Within DFT-r2SCAN, the (001) facet of Fe-Co-Al compound Fe₅Co₆Al [#71] (11.9 Å thick film) is found to have a net magnetic moment μ of 2.04 μB per atom.
The (001) facet of Mg-Co compound Mg₄Co [#15] (7.8 Å thick film) was studied in DFT-HSE06, where its net magnetic moment μ equals 0.28 μB per atom.
TiRe3Pd10Cu2 [Pmmm] was studied in BEEF-vdW, where its net magnetic moment μ equals 0.49 μB per atom.
Within r2SCAN+rVV10, the (110) surface of CrPt5 [P4/mmm] (7.7 Å film) is found to have a net magnetic moment μ of 0.49 μB per atom.
Ba₃FeSb₂O₆ [#164] was studied in DFT-r2SCAN (remark: not the ground state), where its net magnetic moment μ equals 0.34 μB per atom.
Within DFT-HSE06, the (100) facet of Mn-Au-Ag compound MnAuAg [#107] (6.6 Å thick film) is found to have a net magnetic moment μ of 1.56 μB per atom.
The (110) surface of Mn2CoSn [F-43m] (6.3 Å film) was studied in optPBE-vdW (remark: doubtful: the cells may be in different spin or electronic states, so their differences needn't come from the stated change), where its net magnetic moment μ equals 1.87 μB per atom.
Within HSEsol, a 2D slab of hafnium vanadium tin sulfide HfVSnS₆ [#8] (1L) is found to have a net magnetic moment μ of 0.11 μB per atom.
Within DFT-r2SCAN, a (100)-oriented slab of iron iridium boride FeIrB (roughly 8 angstroms thick, using the ordered phase's crystallographic axes, outermost iron atoms replaced by ruthenium) is found to have a net magnetic moment μ of 0.84 μB per atom.
Within AM05, Ni4Te3SO4 [I4mm] is found to have a net magnetic moment μ of 0.02 μB per atom.
A (111)-oriented slab of V-Pd compound VPd₃ (~11 Å thick, outermost Pd replaced by Zn) was studied in DFT-HSE06, where its net magnetic moment μ equals 0.74 μB per atom.
Within HISS, the magnesium nickel cobalt antimonide Mg₂NiCoSb₂ [#72] is found to have a net magnetic moment μ of 0.31 μB per atom.
Within DFT-r2SCAN, the cobalt ruthenium nickel silicide Co₃RuNi₄Si₄ [#6] is found to have a net magnetic moment μ of 0.33 μB per atom.
The (100) facet of Mg-Mn-Pd compound MgMnPd₆ [#107] (5.8 Å thick film) was studied in AM05, where its net magnetic moment μ equals 0.59 μB per atom.
the palladium chromium oxide PdCrO₄ [#65] was studied in DFT-r2SCAN, where its net magnetic moment μ equals 0.33 μB per atom.
Within DFT-PBEsol, the (100) facet of Pr-Pt-In compound Pr₂Pt₂In [#127] (7.7 Å thick film) is found to have a net magnetic moment μ of 0.90 μB per atom.